Simulation summary

When the reaction H2O2* → OOH* + H* on Ir(111) precovered with 3.1 acac per nm² (1.61 nm² cell, acac: acetylacetonate) is calculated with r2SCAN+rVV10//rev-vdW-DF2 (remark: the same calculation in rev-vdW-DF2 missed its lab check on clean surfaces' barriers; the layer has a lower arrangement that the search missed; the search may have missed a lower arrangement of the layer), the activation energy (Ea) relative to the adsorbed reactant state is 0.43 eV.
When Mg on Hf's site next to a vacancy of O in monoclinic HfO2 in P21/c (on the O site with 3 Hf neighbours at a mean 2.08 Å, net spin 0 μB at charge +2 and 1 μB at charge +1) is calculated with HISS (remark: one charge is never the lowest (negative U); one vibration describes it poorly; such values missed their lab check), the ħΩ (charge +2, +2/+1 configuration coordinate) is 83 meV, the S (q = +1, from the q = +2 geometry) is 130 and the ħΩ (charge +1, +2/+1 configuration coordinate) is 33 meV.
We ran G0W0@ωB97X-D3(BJ)//ωB97X-D3(BJ) on gaseous Ru(NH2)(hfac)(CO)2 (name: amidodicarbonyl(hexafluoroacetylacetonato)ruthenium) (remark: not checked against measurements) and found that its electron binding energy of occupied level 7, numbered downward from the highest with degenerate levels taken together is 12.4 eV, its electron binding energy of occupied level 8, numbered downward from the highest with degenerate levels taken together is 13.8 eV, its electron binding energy of occupied level 9, numbered downward from the highest with degenerate levels taken together is 14.6 eV, its electron binding energy of occupied level 10, numbered downward from the highest with degenerate levels taken together is 15.2 eV, its electron binding energy of occupied level 11, numbered downward from the highest with degenerate levels taken together is 15.5 eV and its electron binding energy of occupied level 12, numbered downward from the highest with degenerate levels taken together is 15.9 eV.
When the Pt monomer on monolayer WS2 is calculated with r2SCAN+rVV10, the shortest interatomic distance to S at the top of the lowest hopping barrier is 2.12 Å, the zTS − z_top(clean) for the lowest-barrier hop is 1.76 Å, the Bader charge at the transition state of the lowest-barrier hop is -0.02 e and the adatom local spin magnetic moment, magnitude, by Hirshfeld analysis at the saddle of the minimum-barrier hop is 0.00 μB.
When the aqueous cleavage of the Si-Si bond of Si(SiH3)F2-SiH3 (a cluster model of silicon) by HF2⁻ (no further explicit waters, etchant at 1 mol/L, associative path) is calculated with ωB97M-V/SMD//B3LYP-D4 (remark: this method missed its lab check; with so few waters the separated reactants lie too high, so the etchant seems too reactive), the Gibbs energy change ΔG for forming the prereaction complex from the separated reactants at 25 °C is 20.0 kJ mol⁻¹, the ΔG of the adduct intermediate with respect to the separate reactants at 25 °C is -18.1 kJ mol⁻¹, the Gibbs energy ΔG of the second TS (silicon–silicon bond cleavage and hydrogen transfer) relative to the separate reactants at 25 °C is 43.0 kJ mol⁻¹ and the Gibbs energy ΔG of the post-reactive complex relative to the reactants at infinite separation (25 °C) is -163.6 kJ mol⁻¹.
When substitutional Co on the Zr site in monoclinic ZrO2 in P21/c, #14 (charge 0, spin 5/2, about C1 symmetry, nucleus: Zr with 7 O at 2.05 to 2.26 Å, 3.8 Å from the atom with the most spin) is calculated with DD-PBE0 on HSE06 geometries (remark: not checked against measurements), the quadrupolar coupling constant of ⁹¹Zr is -29.0 MHz.
When ZnO (P63mc) with Bi on 1.39% of the Zn sites (5.9×10²⁰ cm⁻³) (periodic array of neutral dopants, at the undoped r2SCAN lattice, no spin-orbit coupling) is calculated with LAK on r2SCAN geometries (remark: the same calculation in HSE06 missed its lab check), the calculated shift in band-gap energy when the undoped host is given as many electrons, balanced by a uniform positive background charge is -0.004 eV, the absorption-edge blueshift for the pristine host with as many added electrons and a uniform compensating background is 0.920 eV, the m*e,opt of the undoped host at matched carrier density with jellium compensation is 0.398 m0 and the unscreened ħω_p (undoped host, same electron count, jellium background) is 1.43 eV.
We ran DFT (PBEsol) on planar-constrained hexagonal h-ZnS with 4.17% of the cations replaced by Ca (stress-free, one quasi-random Zn46Ca2S48 cell) (remark: not checked against measurements) and found that its lattice constant a is 3.967 Å and its lattice constant c is 5.715 Å.
When Sc on Ga's site next to Zn on Ga's site in wurtzite GaN in P63mc (charge 0, spin 1/2, about Cs symmetry) is calculated with r2SCAN on HSE06 geometries, the net unpaired spin on all gallium atoms combined is -0.03 electrons, the net unpaired spin on all nitrogen atoms combined is 0.99 electrons, the net unpaired spin on all scandium atoms combined is 0.01 electrons and the net unpaired spin on all zinc atoms combined is 0.04 electrons.
When COOH adsorbed on Mo(110) precovered with 2.7 N(CH3)2 per nm² (1.12 nm² cell) is calculated with r2SCAN+rVV10//rev-vdW-DF2 (remark: the same calculation in rev-vdW-DF2 missed its lab check on clean surfaces), the formation energy relative to H2O(g), CH4(g) and H2(g) is 0.55 eV and the weakening of adsorption relative to the clean surface (positive if weaker) is -0.05 eV.
When a Se vacancy with added O near the interface of amorphous Al2O3 on monolayer WSe2 (1.6 Å into the monolayer WSe2 from interface 1) is calculated with r2SCAN+rVV10 (remark: one site in one model; includes a wider rearrangement of the stack; not checked against measurements), the E_bind of O (isolated-atom reference, positive = stable against loss of the atom), same charge 0 with and without the atom is 7.53 eV, the E_bind of O (isolated-atom reference, positive = stable against loss of the atom), same charge -1 with and without the atom is 6.98 eV, the Eb relative to an isolated O atom (positive if bound), EF at the valence-band maximum of monolayer WSe2 is 7.53 eV and the binding energy relative to a free O atom, positive if bound, Fermi level at the gap center of 1L WSe2 is 7.53 eV.
We ran hybrid DFT (HSE06) on a regular silicon–oxygen bond near the interface of SiO2 on Si0.5Ge0.5(001) strained to silicon (0.8 Å into the amorphous SiO2 from interface 1, total charge 0, reaction: Si-O + HF → Si-F + H-O) (remark: one path at one site in one model; an end point may not be fully relaxed; not checked against measurements) and found that its Ea,fwd is 1.68 eV, its reverse activation energy is 0.38 eV and its reaction energy is 1.30 eV.
When the reaction Rh(C2H4)2(acac)* → Rh(CH3C(O)CHC(CH2)O)(C2H4)2* + H* on Rh(111) precovered with 5.7 NH per nm² (1.57 nm² cell, acac: acetylacetonate) is calculated with optB88-vdW//rev-vdW-DF2 (remark: the same calculation in rev-vdW-DF2 missed its lab check on clean surfaces' barriers; the barrier may be far too high, as the path may not begin at the reactant's lowest pose), the activation energy (Ea) relative to the adsorbed reactant state is 1.47 eV.
When Ce-substituted Pca2₁ HfO2, 6.25% of cation sites ((001) film at +3% biaxial strain, one quasi-random Hf30Ce2O64 cell, uniform polarization reversal with the polar and spacer layers swapping roles) is calculated with DFT-LDA (remark: not checked against measurements), the transition-state energy for polarization switching, relative to the initial polar state is 12.8 meV per formula unit, the relative energy of the reversed state (initial state = 0, dopants not redistributed) is 0.0 meV per formula unit and the Ps = ΔP/2 along the c axis is 44.4 μC cm⁻².
We ran B3LYP-D4/C-PCM on the second transition state in the aqueous cleavage of the Al-N bond of Al(OH)2(H2O)-NH2 (a cluster model of AlN) by HBr (3 further explicit waters, etchant at 1 mol/L, its parts already together, a path on which the metal first binds the new group; at this point: Al-N breaks) and found that its Al(central)–N(leaving) bond length is 2.961 Å and its imaginary frequency magnitude is 144 cm-1.
We ran RPBE on r2SCAN geometries on one impact of a neutral 50 eV Ar atom on bare (100)-oriented MgO surface (incident along the normal, aimed at a point 0.1 Å from the highest atom, which is O, on a line that passes 0.09 Å from O at the top and 0.10 Å from Mg 2.1 Å below the top, slab at 0 K, at the moment of the greatest force on the projectile) (remark: not checked against measurements; one trajectory, not a mean) and found that its potential energy V (zero for the slab at rest with the projectile far away) is 18.19 eV.
When an O atom (neighbours Ga at 1.83 Å (which has 5 O), Zn at 1.92 Å (4 O), Zn at 1.93 Å (3 O); 2.93 Å from the defect) at an O vacancy (charge 0; the missing O was bonded to 1 Ga and 3 Zn; nearest metals Zn at 1.4 Å, Zn at 1.8 Å, Zn at 1.8 Å, Ga at 3.2 Å and Zn at 3.2 Å) in amorphous Ga-Zn oxide (Ga:Zn = 1:2) is calculated with r2SCAN ΔSCF (remark: not checked against measurements; a learned potential made the glass; includes a lasting rearrangement of the glass), the O 1s BE shift vs. mean O BE of the defect-free film is 0.02 eV.
We ran DFT (r2SCAN) on a Si dangling bond with threefold C back-bonding near the nitrided SiO2/4H-SiC interfaces on the polar c-plane faces (0.7 Å into the 4H-SiC from interface 1, the Si face, (0001), of 4H-SiC against nitrided SiO2, total charge 0, reaction: Si• + HCl → Si-Cl + H) (remark: one path at one site in one model; not checked against measurements) and found that its initial-state energy relative to the isolated neutral dangling bond and gas-phase HCl is 0.72 eV, its TS energy referenced to the separated reactants, neutral dangling bond and gas-phase HCl is 0.88 eV, its relative energy of the final state (zero: separated neutral dangling bond and HCl gas molecule) is 0.28 eV and its asymptotic reaction energy (separated reactants to separated products) is 0.27 eV.
We ran PBEsol on HSE06 geometries on an O vacancy (charge 0; 2.0 Å into the amorphous InGaZn4O7 from the interface; nearest its centre are Zn at 1.6 Å, Ga at 2.0 Å and Zn at 2.0 Å) in a stack of amorphous HfO2 on an amorphous InGaZn4O7 substrate (remark: atoms' shifts narrowly missed their lab check; one small model of the interface; includes a wider rearrangement of the stack; atoms move off their sites) and found that its change in initial-state Zn 2p binding energy caused by the defect at one atom 1.6 Å from its centre is 0.87 eV, its change in initial-state Ga 2p binding energy caused by the defect at one atom 2.0 Å from its centre is 0.12 eV, its change in initial-state Zn 2p binding energy caused by the defect at one atom 2.0 Å from its centre is 0.57 eV, its change in initial-state O 1s binding energy caused by the defect at one atom 2.4 Å from its centre is 0.40 eV, its change in initial-state O 1s binding energy caused by the defect at one atom 2.5 Å from its centre is 0.31 eV and its change in initial-state O 1s binding energy caused by the defect at one atom 2.7 Å from its centre is 0.45 eV.
When the reaction Ru(cymene)(chd)* → Ru(cyclo[CH2CHCHCHCHCH])(cymene)* + H* on Ru(10-15) precovered with 5.9 CO per nm² (1.69 nm² cell, chd: 1,3-cyclohexadiene, cymene: p-cymene) is calculated with harmonic transition-state theory on r2SCAN+rVV10//rev-vdW-DF2 (remark: the same calculation in rev-vdW-DF2 missed its lab check on clean surfaces' barriers; an adsorbate's ring lies on the surface, and has nearly left its metal; the barrier may be too high, as the path starts above the reactants' lowest state; may be too fast, as any rise to the separated fragments isn't counted), the log₁₀ of the forward rate constant kf (s⁻¹) at 200 °C is 10.1, the log₁₀ of the forward rate constant kf (s⁻¹) at 300 °C is 10.6 and the log₁₀ of the forward rate constant kf (s⁻¹) at 400 °C is 11.0.
We ran ωB97M-V/SMD//B3LYP-D4 on the aqueous cleavage of the Si-C bond of SiF3-CF3 (a cluster model of a low-k film, as made or after a plasma) by HF2⁻ (3 further explicit waters, etchant at 1 mol/L, associative path) (remark: this method missed its lab check) and found that its G_rel of the 1st intermediate (adduct, T = 25 °C, referenced to separated reactants) is -74.2 kJ mol⁻¹, its TS2 free energy at 25 °C referenced to infinitely separated reactants (Si-F bond forming, 2 H transfers) is -66.3 kJ mol⁻¹, its ΔG(IM2) relative to isolated reactants (adduct, T = 25 °C) is -102.4 kJ mol⁻¹, its Gibbs energy of the third transition state relative to the separated reactants (Si-C breaks and 2 H transfers, 25 °C) is 4.1 kJ/mol and its Gibbs energy ΔG of the post-reactive complex relative to the reactants at infinite separation (25 °C) is -208.2 kJ mol⁻¹.
We ran PBEsol on rescaled r2SCAN geometries on the Ir-N pair (Ir on Cu's site and interstitial N) in Cu in Fm-3m, #225 (108-site supercell, 1.95 Å apart, sharing 4 host neighbours, N beside 5 Cu) (remark: not checked against measurements; may not be converged with the k-mesh) and found that its binding energy (positive for attraction) is 0.023 eV.
We ran DFT-LDA on AlN:Zn,Ti (16.7 and 16.7 cat%, respectively), layered hexagonal structure with the layers fixed flat (clamped to the wurtzite phase's (0001) plane at 0% biaxial strain, one quasi-random Al32Zn8Ti8N48 cell) (remark: not checked against measurements) and found that its energy relative to the wurtzite film is 296.4 meV per formula unit.
When substitution of Si by Ni at the coincidence interface formed by the Si-terminated (111) surface of CoSi2 and the (0001) surface of β-Si3N4 (one solute atom per 0.49 nm², matched at 4:1 surface cells, rotated by 0°, Si3N4 strained by -1.2% and -1.2%) is calculated with DFT (r2SCAN) (remark: not checked against measurements; an idealized interface, with no sites tried inside the Si3N4; depends on the coverage, as the cell is narrow), the minimum segregation energy over all sites, relative to a substitutional site in bulk CoSi2 (negative if bound) is -0.35 eV.
We ran rev-vdW-DF2//r2SCAN+rVV10 on the reaction GeH3C4H9(g) → GeH2C4H9* + H* (dissociative adsorption) at neighbouring atoms of two dimers in one row (bare Si and bare Si) on bare Si(001) slab with 2×1 surface periodicity (2.36 nm² cell) (remark: r2SCAN+rVV10 missed its lab check on barriers; a state with two lone dangling bonds may have a lower, spin-polarized form) and found that its ΔE‡ relative to the adsorbed reactants is 0.34 eV, its transition-state energy relative to the separated reactants is -0.45 eV, its reverse activation energy is 1.62 eV and its maximum cumulative rise in energy from any state to a later one on the reaction profile, net of any dips is 0.34 eV.
We ran DFT (r2SCAN) on Cl interstitial in amorphous In-Ga-Zn-O (In:Ga:Zn = 2:1:1) (charge -1, as a chloride ion, with Cl bonded to Zn at 2.30 Å, In at 2.74 Å, In at 2.85 Å) (remark: a learned potential made the glass) and found that its wavenumber of the highest harmonic normal mode of the defect in a frozen host is 253 cm-1 and its AIM charge q(Cl) of that atom is -0.67 e.
We ran LC-ωPBE-D3(BJ)/SMD//B3LYP-D4 on the aqueous cleavage of the Si-O bond of Si(OH)3-OH by acetic acid (3 further explicit waters, etchant at 1 mol/L, associative path) (remark: this method missed its lab check; no saddle was found, so a constrained structure stands in for it) and found that its Gibbs free energy change at 25 °C from the separated reactants to transition state 1 (Si-O bond-forming step) is 68.6 kJ mol⁻¹.
When Mo(C6H6) on (110)-oriented tetragonal MoSi2 with a mixed Mo/Si terminating layer is calculated with rev-vdW-DF2 (remark: this method missed its lab check), the energy of formation from Mo(s), CH4(g) and H2(g) is 5.77 eV.
We ran r2SCAN+rVV10 on the etch step (*O)3SiF + HF(g) → (*O)2SiF2 + *OH (HF breaking the Si-O back bond; biaxially strained by +2%) on α-cristobalite SiO2(101) slab terminated by 4.9 single Si–OH groups per nm² of surface (1.70 nm² cell) (remark: not checked against measurements) and found that its reactant adsorption energy (negative if bound) is -0.75 eV, its E(product) − E(separated reactants) is -0.20 eV and its relative energy of the product at the best site found (separated reactants as zero) is -0.45 eV.
We ran rev-vdW-DF2 on an adlayer of RuCp on Al/Ru-terminated RuAl(110) (1.77 nm² cell) (remark: not checked against measurements) and found that its average formation energy per adsorbate at a coverage of 0.6 nm⁻², relative to bulk Ru and gas-phase CH4 and H2 is 4.90 eV, its average formation energy per adsorbate at a coverage of 1.1 nm⁻², relative to bulk Ru and gas-phase CH4 and H2 is 4.89 eV, its average formation energy per adsorbate at a coverage of 1.7 nm⁻², relative to bulk Ru and gas-phase CH4 and H2 is 4.92 eV, its average formation energy per adsorbate at a coverage of 2.3 nm⁻², relative to bulk Ru and gas-phase CH4 and H2 is 4.95 eV, its average formation energy per adsorbate at a coverage of 2.8 nm⁻², relative to bulk Ru and gas-phase CH4 and H2 is 5.05 eV and its average formation energy per adsorbate at a coverage of 3.4 nm⁻², relative to bulk Ru and gas-phase CH4 and H2 is 5.11 eV.
We ran rev-vdW-DF2 on r2SCAN+rVV10 geometries on the reaction Si-O + H2S → Si-SH + H-O of one molecule with one Si-O bond in BPSG with an atomic ratio B:P:Si = 3:2:14 (modeled as Si28B6P4O75) (at one 1.6 Å bond picked for a low product, with the attacked Si bonded to 4 O, and the leaving O to 1 B and 1 Si at an angle of 140° to the bond) (remark: not checked against measurements; the glass is a bond-switching model) and found that its pre-reactive complex energy relative to the separated reactants (free molecule and empty glass) is -0.30 eV.
When a polar Pca2_1 Hf0.5Zr0.5O2(001) slab between the (111) faces of two platinum electrodes shorted together (8 cation planes thick, ordered alloy, fcc Pt strained to fit the film, abrupt single-domain model, polarization counted from cubic fluorite) is calculated with TASK on r2SCAN+rVV10 geometries (remark: the same calculation in HSE06 missed its lab check; the electrode is strained by up to 5.7%; an electrode reconstructed), the p-type Schottky barrier with polarisation pointing towards the interface is 1.75 eV.